Simulation summary

Task: estimate the r²SCAN molecular dynamics result for the recoil ejection of SiCl from the surface of initially bare Si(100), with buckled dimers (p(2×2)), then modified (added Cl: 6.8 per nm²) (kick along the outward normal to the group SiCl as a whole, which has 3 Si-Si bonds to the surface and whose Si lies 1.94 Å below the highest atom, 1.18 nm² cell at 0 K, one trajectory after a recoil of 9.526 eV).
Answer: potential energy change at 9.72 fs 0.94 eV, potential energy change at 20.2 fs 2.77 eV, potential energy change at 33.85 fs 4.80 eV, potential energy change at 50.62 fs 6.03 eV, potential energy change at 69.29 fs 6.54 eV and potential energy change at 91.63 fs 6.56 eV

Task: estimate the r²SCAN molecular dynamics result for the recoil ejection of GeCl from the surface of Si0.5Ge0.5(100)-(2×1), with one Cl on each dimer atom (kick along the outward normal to the group GeCl as a whole, which has 1 Ge-Ge and 2 Ge-Si bonds to the surface and whose Ge lies 2.07 Å below the highest atom, 1.22 nm² cell at 0 K, one trajectory after a recoil of 7.664 eV).
Answer: potential energy change at 15.04 fs 0.87 eV, potential energy change at 30.61 fs 2.45 eV, potential energy change at 48.22 fs 3.70 eV, potential energy change at 72.8 fs 4.44 eV, potential energy change at 96.65 fs 4.81 eV and potential energy change at 124.47 fs 5.22 eV

Q: What does r²SCAN molecular dynamics give for one impact of a neutral 6.8 eV Xe atom on clean (111) surface of platinum (θi = 30° from the normal, impact parameters b1 = 1.38 Å and b2 = 1.69 Å (both top-layer Pt), Ts = 0 K, depth = 0 at the topmost host atom, negative above) (remark: one trajectory, not a mean)?
A: The potential energy change at 1.3 fs is -0.06 eV, the potential energy change at 24 fs is -0.10 eV, the potential energy change at 44.4 fs is -0.09 eV, the potential energy change at 65 fs is 0.20 eV, the potential energy change at 86.4 fs is 1.32 eV and the potential energy change at 112.7 fs is 3.85 eV.

Q: What does r²SCAN molecular dynamics give for one impact of a neutral 5 eV H atom on single layer of MoS2 (θ = 0° from the surface normal, impact parameters b1 = 1.44 Å and b2 = 1.89 Å (both top-layer S), T_slab = 0 K, depth = 0 at the topmost host atom, negative above) (remark: one trajectory, not a mean)?
A: The potential energy change at 12.7 fs is 0.43 eV, the potential energy change at 16.8 fs is 0.15 eV, the potential energy change at 21.1 fs is 0.07 eV, the potential energy change at 27.1 fs is 0.00 eV, the potential energy change at 31.2 fs is 0.07 eV and the potential energy change at 73.4 fs is 0.09 eV.

Q: What does r²SCAN molecular dynamics give for the recoil ejection of C from the surface of clean TiC(100) (individual trajectory of carbon recoiling perpendicularly outward from the very top of the slab, initial kinetic energy 9.722 eV, 5 C–Ti bonds to the surface, 0 K, 0.75 nm² cell)?
A: The potential energy change at 4.38 fs is 0.94 eV, the potential energy change at 9.17 fs is 3.10 eV, the potential energy change at 13.88 fs is 5.00 eV, the potential energy change at 20.71 fs is 6.26 eV, the potential energy change at 28.97 fs is 7.13 eV and the potential energy change at 37.34 fs is 7.69 eV.

Task: estimate the r²SCAN molecular dynamics result for the recoil ejection of O from the surface of α-cristobalite SiO2(101) with 4.9 F per nm² (kick 25° from the outward normal at a random open azimuth to the O atom, which has 2 O-Si bonds to the surface and lies 1.42 Å below the highest atom, 1.63 nm² cell at 0 K, one trajectory after a recoil of 14.03 eV).
Answer: potential energy change at 5.02 fs 2.85 eV, potential energy change at 10.07 fs 6.49 eV, potential energy change at 16.63 fs 8.65 eV, potential energy change at 24.85 fs 9.47 eV, potential energy change at 34.47 fs 10.47 eV and potential energy change at 45.4 fs 11.03 eV

Q: What does r²SCAN molecular dynamics give for one impact of a neutral 25 eV H atom on clean (0001) surface of ruthenium (normally incident on a substrate at 0 K, aimed 0.1 Å off the outermost ruthenium atom, along a line 0.10 Å from top-layer ruthenium and 1.48 Å from ruthenium 2.0 Å beneath the top, depths from the outermost substrate atom, negative on the vacuum side) (remark: the pseudopotentials make the closest collision's repulsion too high; one trajectory, not a mean; leaves out the loss to the electrons, which may be larger)?
A: The potential energy change at 5.3 fs is -2.23 eV, the potential energy change at 6.2 fs is -0.91 eV and the potential energy change at 46.3 fs is 0.66 eV.

Q: What does r²SCAN molecular dynamics give for the recoil ejection of OH from the surface of hydroxylated monoclinic HfO2(-111), with 2.3 terminal OH and 2.3 bridging OH per nm² (OH with 1 O-Hf bond to the surface given 6.542 eV of translational energy straight out along the normal, its O starting 0.57 Å under the highest atom, single run in a 1.31 nm² cell at 0 K)?
A: The potential energy change at 67.34 fs is 5.20 eV.

Task: estimate the r²SCAN molecular dynamics result for the recoil ejection of H from the surface of pristine W(110) after an uptake of 4.7 H atoms nm⁻² (individual trajectory of hydrogen recoiling perpendicularly outward from the very top of the slab, initial kinetic energy 3.329 eV, 3 H–W bonds to the surface, 0 K, 0.85 nm² cell).
Answer: potential energy change at 2.19 fs 0.55 eV, potential energy change at 4.75 fs 1.59 eV, potential energy change at 8.2 fs 2.52 eV, potential energy change at 13.24 fs 2.91 eV and potential energy change at 20.04 fs 3.06 eV

Task: estimate the r²SCAN molecular dynamics result for the recoil ejection of SiF from the surface of β-Si3N4(0001) with 6.0 F and 6.0 NH per nm² (kick along the outward normal to the group SiF as a whole, which has 3 Si-N bonds to the surface and whose Si lies 1.28 Å below the highest atom, 1.50 nm² cell at 0 K, one trajectory after a recoil of 21.86 eV).
Answer: potential energy change at 76.17 fs 16.18 eV and potential energy change at 119.61 fs 15.74 eV

Task: estimate the r²SCAN molecular dynamics result for one impact of a neutral 5 eV Ar atom on graphite(0001) (incident at 60° from the normal, on a line that passes 1.80 Å from C at the top and 0.95 Å from C at the top, slab at 0 K, depths below the host's highest atom, negative above it) (remark: the total energy wasn't well conserved; one trajectory, not a mean).
Answer: potential energy change at 72.8 fs 1.01 eV, potential energy change at 88.4 fs 0.85 eV, potential energy change at 104 fs 0.75 eV, potential energy change at 119.6 fs 0.61 eV, potential energy change at 150.7 fs 0.55 eV and potential energy change at 166.3 fs 0.48 eV